{"compound": "ZnScGaO₄", "space_group": "R3m", "method": "r2SCAN shifted to the HSE06 gap", "index of refraction at 589 nm for light polarized perpendicular to the c-axis": 1.96, "index of refraction for c-polarized light (589 nm)": 1.93}
{"compound": "CsZn2(BO3)F2", "space_group": "R32", "method": "r2SCAN shifted to the HSE06 gap", "index of refraction at 589 nm for light polarized perpendicular to the c-axis": 1.53, "index of refraction for c-polarized light (589 nm)": 1.49}